r²SCAN+U predicts that BaCo<sub>4</sub>O<sub>7</sub>Sn (space group F-43m, No. 216) has a net magnetic moment μ of 0.00 μB per atom. r²SCAN+rVV10 predicts that Gd<sub>2</sub>Se<sub>2</sub>Te (space group Immm, No. 71) has a max. atomic moment of 6.99 Bohr magnetons, a magnetization of 0.00 T and a FM stabilisation energy against the most favourable competing order of -6 meV per magnetic atom. HSEsol gives AgSmTe<sub>2</sub> (space group P-3m1, No. 164) a ρ<sub>calc</sub> of 7.46 g/cm^3. GGA-PBE gives CaF<sub>6</sub>Li<sub>2</sub>Mn (space group R3, No. 146) a net magnetic moment μ of 0.00 μB per atom.